Calculated properties

| formula | system | method | shortest H–Zr bond length at the defect (72-site supercell, single k-point) [Å] |
|---|---|---|---|
| baddeleyite (ZrO2) | Cl–H complex (Cl_O–H_i), charge -1, at a 3-fold site of O, C1 symmetry | HSE06 at r2SCAN's lattice | 1.944 |